PBEsol run on tetragonal NbWC2(110) [P4/mmm], film thickness 8.8 Å finished: nearest-neighbor distance averaged over all atoms = 2.126 Å, film thickness (nucleus to nucleus) = 6.782 Å, shortest interatomic distance = 2.038 Å
r2SCAN run on orthorhombic Si2N2O(010) [Cmc21], film thickness 11.1 Å finished: nearest-neighbor distance averaged over all atoms = 1.646 Å, film thickness (nucleus to nucleus) = 9.680 Å, shortest interatomic distance = 1.599 Å
PBEsol run on monoclinic NbTe2 [C2/m], (010) surface, 5.5 Å film finished: nearest-neighbor distance averaged over all atoms = 2.673 Å, film thickness (nucleus to nucleus) = 4.141 Å, shortest interatomic distance = 2.563 Å
PBEsol run on TaNbO5 [P21/m], (010) surface, 7.7 Å film finished: nearest-neighbor distance averaged over all atoms = 1.868 Å, film thickness (nucleus to nucleus) = 6.278 Å, shortest interatomic distance = 1.830 Å
PBE run on C40 CrSi2(0001), film thickness 4.2 Å (remark: doubtful) finished: nearest-neighbor distance averaged over all atoms = 2.421 Å, film thickness (nucleus to nucleus) = 2.251 Å, shortest interatomic distance = 2.421 Å
PBE run on orthorhombic Hf2ZrC3(001) [Immm], film thickness 14.9 Å finished: nearest-neighbor distance averaged over all atoms = 2.277 Å, film thickness (nucleus to nucleus) = 13.13 Å, shortest interatomic distance = 2.181 Å
PBE run on CoAg, (11-20) surface slab, parent-cubic {110} orientation, thickness of about 8 Å, with replacement of the outermost silver by rhodium finished: nearest-neighbor distance averaged over all atoms = 2.503 Å, out-of-plane distance between the outermost atoms = 6.694 Å, minimum distance d_min from a substitution site to any atom in the rest of the slab = 2.642 Å
r2SCAN run on KSbS2 [C2/c], (001) surface, 8.8 Å film finished: nearest-neighbor distance averaged over all atoms = 2.611 Å, film thickness (nucleus to nucleus) = 6.450 Å, shortest interatomic distance = 2.352 Å
PBE run on orthorhombic ordered Sn0.5Si0.5O2(100) [Pmn21], film thickness 4.5 Å (remark: doubtful: the cell's symmetry or starting geometry may have kept it from a lower structure) finished: nearest-neighbor distance averaged over all atoms = 1.743 Å, film thickness (nucleus to nucleus) = 4.718 Å, shortest interatomic distance = 1.549 Å
PBE+D3(BJ) run on BiSbSeTe2 [R3m], sheet, 3 layers finished: nearest-neighbor distance averaged over all atoms = 3.014 Å, out-of-plane distance between the outermost atoms = 26.89 Å, average interlayer distance d = 9.873 Å
r2SCAN run on RbAsF6 [R-3], (11-20) surface, 7.6 Å film finished: nearest-neighbor distance averaged over all atoms = 1.890 Å, film thickness (nucleus to nucleus) = 6.525 Å, shortest interatomic distance = 1.732 Å
PBEsol run on orthorhombic ordered W0.5Mo0.5(001) [Pmmm], film thickness 4.4 Å finished: nearest-neighbor distance averaged over all atoms = 2.566 Å, film thickness (nucleus to nucleus) = 2.133 Å, shortest interatomic distance = 2.566 Å
PBE run on hexagonal Ni3N(11-20) [P6322], film thickness 9.2 Å finished: nearest-neighbor distance averaged over all atoms = 1.852 Å, film thickness (nucleus to nucleus) = 8.116 Å, shortest interatomic distance = 1.792 Å
PBEsol run on trigonal Pb2CdS2Se(10-10) [P-3m1], film thickness 14.2 Å finished: nearest-neighbor distance averaged over all atoms = 2.729 Å, film thickness (nucleus to nucleus) = 12.72 Å, shortest interatomic distance = 2.532 Å
PBEsol run on rhombohedral ordered Ba0.5Ca0.5F2(11-20) [R-3m], film thickness 6.2 Å finished: nearest-neighbor distance averaged over all atoms = 2.360 Å, film thickness (nucleus to nucleus) = 4.285 Å, shortest interatomic distance = 2.247 Å
r2SCAN run on IrCoGeSi [P21], (001) surface, 14.1 Å film finished: nearest-neighbor distance averaged over all atoms = 2.332 Å, film thickness (nucleus to nucleus) = 12.44 Å, shortest interatomic distance = 2.251 Å